| compound | case | method | remark | energy relative to O on the surface [eV] |
|---|---|---|---|---|
| subsurface interstitial O under the Al-terminated RuAl(100) surface | the most weakly bound atom of an adsorbed layer of 5.6 O atoms/nm² (4 per cell), with the others left on the surface, most stable site 2.15 to 4.3 Å deep | BEEF-vdW on rescaled rev-vdW-DF2 geometries | the same calculation in rev-vdW-DF2 missed its lab check on pure metals | 2.76 |
| subsurface O interstitial in TiSi(210) (Si/Ti termination) | axes b < c < a, the most weakly bound atom of an adsorbed layer of 10.3 O atoms/nm² (10 per cell), with the others left on the surface, most stable site up to 2.15 Å deep | RPBE on rescaled rev-vdW-DF2 geometries | the same calculation in rev-vdW-DF2 missed its lab check on pure metals | -0.14 |
| subsurface oxygen occupying an interstitial position in Si-terminated NbSi2(10-12) | 10 O* per cell, areal density 9.8 nm⁻², weakest-binding one moved to its minimum-energy site in the first 2.15 Å under the surface, other O* staying adsorbed | RPBE on rescaled rev-vdW-DF2 geometries | the same calculation in rev-vdW-DF2 missed its lab check on pure metals; the layer reconstructs the surface, and other reconstructions may be lower; metastable, as a structure with another adatom moved lies lower; reference state: metastable, as a structure with one of the layer's atoms under the surface lies lower | 0.41 |
| subsurface oxygen occupying an interstitial position in Si-terminated PtSi(011) | b<a<c axes, O at 1.3 atoms per nm², lowest-energy site in the 2.37–4.73 Å depth range | r²SCAN+rVV10 on rescaled rev-vdW-DF2 geometries | the same calculation in rev-vdW-DF2 missed its lab check on pure metals; reference state: metastable, as a structure with a displaced host atom lies lower | 2.15 |